Simulation summary

compound & symmetry & system & theory & remark & local magnetic moment on the W atom in charge state +5, within its PAW sphere [μB] & local magnetic moment on the W atom in charge state +2, within its PAW sphere [μB] & local magnetic moment on the W atom in charge state +1, within its PAW sphere [μB] & local magnetic moment on the W atom in charge state -1, within its PAW sphere [μB] & local magnetic moment on the W atom in charge state -2, within its PAW sphere [μB] \\
\hline
monoclinic Al$_{7}$BN$_{8}$ & Cm & W interstitial, alloy with ordered site occupancies & r²SCAN & the spin is unsure; a lower state may be missing; this charge state isn't settled & 0.74 & 1.01 & 0.49 & 0.81 & 1.26 \\